Mn5Fe(131) (space group No. 65) was studied in r2SCAN, where its surface energy σ equals 1.86 J/m². Mg2HgTe2Se(010) (space group No. 36) was studied in r2SCAN+rVV10, where its surface energy σ equals 0.35 J/m². The (100) surface of Sb2O3 (space group Pccn) was studied in r2SCAN, where its surface energy σ equals 0.12 J/m². ZnNi9O10(10-3) (space group No. 2) was studied in r2SCAN, where its surface energy σ equals 1.10 J/m². The (001) surface of Ti4PdZn (space group P4/mmm) was studied in r2SCAN, where its surface energy σ equals 1.85 J/m². Within r2SCAN+rVV10, the (150) surface of GaAsS3 (space group Cmc21) (remark: perhaps lowered by a distortion) is found to have a surface energy σ of 0.28 J/m². Hf2Co7(111) (space group No. 69) was studied in r2SCAN, where its surface energy σ equals 2.45 J/m². The (103) surface of BaMg2RhH8 (space group P42/mmc) was studied in r2SCAN, where its surface energy σ equals 0.49 J/m². Hf2TiN2(20-1) (space group No. 12) was studied in r2SCAN, where its surface energy σ equals 1.78 J/m². Within r2SCAN, Li2Ta4O11(10-17) (space group No. 167) is found to have a surface energy σ of 1.16 J/m². 6H-BaFeO3(10-11) (space group No. 194) was studied in r2SCAN, where its surface energy σ equals 0.94 J/m². The (10-10) surface of C6O3N6 (space group P63/m) was studied in r2SCAN+D4, where its surface energy σ equals 0.10 J/m². Within r2SCAN, Al2TeSe2(310) (space group No. 109) is found to have a surface energy σ of 0.52 J/m². Within r2SCAN, Mg2HgZnS4(001) (space group No. 121) is found to have a surface energy σ of 0.66 J/m². Within r2SCAN+rVV10, MgRuSn4(110) (space group No. 140) is found to have a surface energy σ of 0.92 J/m². Within r2SCAN, MnCu7(311) (space group No. 225) is found to have a surface energy σ of 1.75 J/m². Within r2SCAN, LiSi3P3(010) (space group No. 55) is found to have a surface energy σ of 0.20 J/m². Na2H2P2O7·6H2O(001) (space group No. 15) was studied in r2SCAN+rVV10, where its surface energy σ equals 0.36 J/m². Within r2SCAN, Sr2SeCl2(0001) (space group No. 164) is found to have a surface energy σ of 0.11 J/m². Hf4GaN2(10-11) (space group No. 194) was studied in r2SCAN, where its surface energy σ equals 2.01 J/m². Within r2SCAN, Cu2SiSeS2(011) (space group No. 44) (remark: may be polar) is found to have a surface energy σ of 0.42 J/m². Nb2Co3Ga(20-23) (space group No. 194) was studied in r2SCAN, where its surface energy σ equals 2.58 J/m². SnI2Cl2(201) (space group No. 15) was studied in r2SCAN+rVV10, where its surface energy σ equals 0.10 J/m². magnesium gallium sulfide(101) (space group No. 82) was studied in r2SCAN+rVV10 (remark: may be polar), where its surface energy σ equals 0.74 J/m².